Computed values

With PBEsol+DMFT at 600 K, paramagnetic, we obtain for VCrLiO4 in Imma a largest instantaneous local magnetic moment along one axis from DMFT of 3.05 Bohr magnetons, a largest long-time local moment (z component, paramagnetic DMFT) of 2.9 Bohr magnetons and an Eg (DMFT, paramagnetic) of 0.6 eV.

With PBEsol+DMFT at 600 K, paramagnetic, we obtain for InCrO3 in Pnma a largest instantaneous local magnetic moment along one axis from DMFT of 3.05 Bohr magnetons, a largest long-time local moment (z component, paramagnetic DMFT) of 2.9 Bohr magnetons and an Eg (DMFT, paramagnetic) of 1.7 eV.

With PBEsol+DMFT at 600 K, paramagnetic, we obtain for double perovskite Ba2MnWO6 in Fm-3m a largest instantaneous local magnetic moment along one axis from DMFT of 4.82 Bohr magnetons, a largest long-time local moment (z component, paramagnetic DMFT) of 4.8 Bohr magnetons and an Eg (DMFT, paramagnetic) of 2.5 eV.

Calculations on FeSr2O3Br in P4/nmm with PBEsol+DMFT at 600 K, paramagnetic yield a largest instantaneous local magnetic moment along one axis from DMFT of 4.68 Bohr magnetons, a largest long-time local moment (z component, paramagnetic DMFT) of 4.6 Bohr magnetons and an Eg (DMFT, paramagnetic) of 3.1 eV.